* orthorhombic La₅MgIn₆ (Immm): r²SCAN G 19.2 GPa, Young's modulus (Y) 50.8 GPa, transverse contraction ratio 0.33, density ρ 6.61 g/cm³, bulk modulus 48.5 GPa, universal anisotropy factor A_U 4.1
* tetragonal SrCaMg₂Bi₄ (I4mm): r2SCAN+rVV10 G 25.3 GPa, Young's modulus (Y) 61.7 GPa, transverse contraction ratio 0.22, density ρ 6.90 g/cm³, bulk modulus 35.6 GPa, universal anisotropy factor A_U 0.32
* TlBi2 (P6/mmm): r2SCAN+rVV10 G 12.0 GPa, Young's modulus (Y) 33.1 GPa, transverse contraction ratio 0.38, density ρ 11 g/cm³, bulk modulus 47.6 GPa, universal anisotropy factor A_U 1.3
* tetragonal Zr₅Si₂Te (I4/mcm): r²SCAN G 85.1 GPa, Young's modulus (Y) 210 GPa, transverse contraction ratio 0.23, density ρ 6.62 g/cm³, bulk modulus 130 GPa, universal anisotropy factor A_U 0.07